Q: What does TASK on r²SCAN geometries give for 4H-SiC (P63mc) with Sn on 6.25% of the C sites (3.0×10²¹ cm⁻³) (periodic array of neutral dopants, site beside 4 Si (hexagonal), at the undoped r2SCAN lattice, site symmetry 3m, no spin-orbit coupling) (remark: not checked against measurements; another form is close in energy, and other methods may prefer it; the doped cell is a semimetal)?
A: The computed mean energy of the third-lowest impurity band in the gap (above the valence band edge) is 2.69 eV, the computed bottom of the third-lowest impurity band in the gap (above the valence band edge) is 2.49 eV, the computed top of the third-lowest impurity band in the gap (above the valence band edge) is 3.24 eV, the filling of the third-lowest impurity band in the gap is 18 %, the share on Sn of the third-lowest impurity band in the gap is 35 % and the share on Sn's neighbors of the third-lowest impurity band in the gap is 23 %.

Task: estimate the DFT (r2SCAN) result for 4H-SiC (space group P6₃mc) in which Sn replaces 2.78% of the C atoms (1.3×10²¹ cm⁻³) (charge-neutral periodic doping, hexagonal site bonded to 4 silicon atoms, cell fixed to the undoped r2SCAN lattice, dopant site symmetry 3m, no spin-orbit interaction) (remark: not checked against measurements; another form is close in energy, and other methods may prefer it; the valence band edge is ill-defined).
Answer: computed mean energy of the third-lowest impurity band in the gap (above the valence band edge) 1.06 eV, computed bottom of the third-lowest impurity band in the gap (above the valence band edge) 0.700 eV, computed top of the third-lowest impurity band in the gap (above the valence band edge) 1.35 eV, filling of the third-lowest impurity band in the gap 100 %, share on Sn of the third-lowest impurity band in the gap 33 % and share on Sn's neighbors of the third-lowest impurity band in the gap 20 %